DFT results

When SiBiTe₃ in P3̄1m is calculated with r²SCAN+rVV10, the atomic volume is 34 Å^3/atom.